With PET-OMat-S (machine-learned potential), we obtain for InAu<sub>2</sub>Hf<sub>2</sub> [No. 136] a C44 of 64.63 GPa, a ν<sub>VRH</sub> of 0.316, a speed of sound (longitudinal, polycrystalline) of 3.762 km s⁻¹, a transverse wave speed c<sub>T</sub> in a polycrystalline solid of 1.950 km s⁻¹ and an elastic Debye temperature θ<sub>D</sub> of 238.5 K. Calculations on Fe7InC2 [Fm-3m] with GGA-PBEsol yield a C44 of 43.90 GPa, a Γ-point frequency of the computational cell's topmost phonon branch of 717.8 cm-1, a maximum spin magnetic moment on a single atom of 3.131 μ_B, a ν<sub>VRH</sub> of 0.373, a speed of sound (longitudinal, polycrystalline) of 6.374 km s⁻¹ and a transverse wave speed c<sub>T</sub> in a polycrystalline solid of 2.869 km s⁻¹. Calculations on ordered Cd<sub>0.6</sub>Zn<sub>0.4</sub>Se<sub>0.2</sub>Te<sub>0.8</sub> [No. 160] with PET-MAD-S 1.6 (machine-learned potential) yield a C44 of 16.05 GPa, a ν<sub>VRH</sub> of 0.313, a speed of sound (longitudinal, polycrystalline) of 3.449 km s⁻¹, a transverse wave speed c<sub>T</sub> in a polycrystalline solid of 1.799 km s⁻¹ and an elastic Debye temperature θ<sub>D</sub> of 190.3 K. With PET-MAD-S 1.6 (machine-learned potential), we obtain for Pt<sub>3</sub>IrSb<sub>8</sub> [No. 148] a C44 of 61.09 GPa and a ν<sub>VRH</sub> of 0.279. With EAM (force field), we obtain for Ni<sub>5</sub>PtFe [No. 160] a C44 of 57.49 GPa and a ν<sub>VRH</sub> of 0.332. Calculations on Co2Ni3 [I4/mmm] with SevenNet-l3i5 (machine-learned potential) yield a C44 of 147.5 GPa, a ν<sub>VRH</sub> of 0.287, a speed of sound (longitudinal, polycrystalline) of 6.303 km s⁻¹, a transverse wave speed c<sub>T</sub> in a polycrystalline solid of 3.443 km s⁻¹ and an elastic Debye temperature θ<sub>D</sub> of 518.4 K. With GGA-PBEsol, we obtain for SnInBr<sub>3</sub> [No. 148] a C44 of 4.22 GPa. Calculations on ZrSiO<sub>4</sub> [No. 141] with MACE-MPA-0+D3(BJ) (machine-learned potential) yield a C44 of 92.15 GPa, a ν<sub>VRH</sub> of 0.305, a speed of sound (longitudinal, polycrystalline) of 8.589 km s⁻¹, a transverse wave speed c<sub>T</sub> in a polycrystalline solid of 4.552 km s⁻¹ and an elastic Debye temperature θ<sub>D</sub> of 677.4 K. In experiments on it, the C44 is 113.3 GPa (zircon), the Poisson's ratio is 0.25 (zircon, 298 K), the longitudinal speed of sound is 8.935 km/s (zircon, single crystal, 298 K, Hill average from single-crystal elastic constants, ultrasonic pulse), the transverse speed of sound is 4.828 km/s (zircon, single crystal, 298 K, Hill average from single-crystal elastic constants, ultrasonic pulse) and the Debye temperature is 725 K (zircon, from elastic constants). With PET-OMat-S (machine-learned potential), we obtain for Sc<sub>5</sub>P<sub>4</sub>Se [No. 87] a C44 of 45.86 GPa, a Γ-point frequency of the computational cell's topmost phonon branch of 331.6 cm-1, a ν<sub>VRH</sub> of 0.233, a speed of sound (longitudinal, polycrystalline) of 6.866 km s⁻¹, a transverse wave speed c<sub>T</sub> in a polycrystalline solid of 4.050 km s⁻¹ and an elastic Debye temperature θ<sub>D</sub> of 499.6 K. With EAM (force field), we obtain for AlCuNi<sub>2</sub> [No. 166] a C44 of 28.29 GPa and a ν<sub>VRH</sub> of 0.285. Calculations on W4Ir5Zn [P4/mmm] with MACE-MPA-0 (machine-learned potential) yield a C44 of 181.1 GPa, a ν<sub>VRH</sub> of 0.259, a speed of sound (longitudinal, polycrystalline) of 5.282 km s⁻¹, a transverse wave speed c<sub>T</sub> in a polycrystalline solid of 3.014 km s⁻¹ and an elastic Debye temperature θ<sub>D</sub> of 404.8 K. Calculations on ordered LiBa<sub>0.5</sub>Ca<sub>0.5</sub>P [No. 164] with PET-MAD-S 1.6+D3(BJ) (machine-learned potential) yield a C44 of 38.43 GPa, a ν<sub>VRH</sub> of 0.215, a speed of sound (longitudinal, polycrystalline) of 5.350 km s⁻¹, a transverse wave speed c<sub>T</sub> in a polycrystalline solid of 3.224 km s⁻¹ and an elastic Debye temperature θ<sub>D</sub> of 381.4 K. With MACE-MPA-0 (machine-learned potential), we obtain for Bi<sub>2</sub>BaO<sub>6</sub> [No. 162] a C44 of 21.18 GPa, a ν<sub>VRH</sub> of 0.323, a speed of sound (longitudinal, polycrystalline) of 3.818 km s⁻¹, a transverse wave speed c<sub>T</sub> in a polycrystalline solid of 1.952 km s⁻¹ and an elastic Debye temperature θ<sub>D</sub> of 245.9 K. With PET-OMat-S (machine-learned potential), we obtain for In<sub>2</sub>TeS<sub>4</sub> [No. 87] a C44 of 3.80 GPa, a ν<sub>VRH</sub> of 0.205, a speed of sound (longitudinal, polycrystalline) of 2.638 km s⁻¹, a transverse wave speed c<sub>T</sub> in a polycrystalline solid of 1.607 km s⁻¹ and an elastic Debye temperature θ<sub>D</sub> of 173.5 K. Calculations on Ni<sub>2</sub>PdPtFe<sub>2</sub> [No. 123] with EAM (force field) (remark: doubtful: it relaxed to a cell whose proportions differ from the given one's by over 8%) yield a C44 of 102.6 GPa, a ν<sub>VRH</sub> of 0.387, a speed of sound (longitudinal, polycrystalline) of 4.328 km s⁻¹, a transverse wave speed c<sub>T</sub> in a polycrystalline solid of 1.860 km s⁻¹ and an elastic Debye temperature θ<sub>D</sub> of 271.9 K. Calculations on Na3Sr3As2Sb [P-62m] with MACE-MPA-0+D3(BJ) (machine-learned potential) yield a C44 of 28.49 GPa, a Γ-point frequency of the computational cell's topmost phonon branch of 209.9 cm-1, a ν<sub>VRH</sub> of 0.225, a speed of sound (longitudinal, polycrystalline) of 4.299 km s⁻¹, a transverse wave speed c<sub>T</sub> in a polycrystalline solid of 2.563 km s⁻¹ and an elastic Debye temperature θ<sub>D</sub> of 280.2 K.